Calculated properties

otherwise hydrogen-covered germanium (110) surface, reaction SnCl4(g) → SnCl3* + Cl* (dissociative adsorption) at two bonded surface atoms (bare Ge and bare Ge), A = 1.36 nm² per surface cell by r2SCAN+rVV10 => bond distance of the new Sn-Ge bond in the product state 2.67 Å, bond distance of the new Cl-Ge bond in the product state 2.19 Å